DFT results

Within DFT-r2SCAN, Bi2Ca2O7 (Imma) is found to have a B/G of 1.76, a longitudinal elastic wave velocity (v_l) of 5.73 km/s, a transverse elastic wave velocity v_t of 3.26 km/s, a mean sound speed of 3.62 km/s, a Θ_D of 446 K and a minimum lattice thermal conductivity of 1.2 W/mK. AlZnRh2 (Pmma) was studied in DFT-r2SCAN (remark: metallic, and in good metals electrons carry most of the heat), where its B/G equals 1.99, its longitudinal elastic wave velocity (v_l) equals 6.04 km/s, its transverse elastic wave velocity v_t equals 3.31 km/s, its mean sound speed equals 3.70 km/s, its Θ_D equals 465 K and its minimum lattice thermal conductivity equals 1.3 W/mK.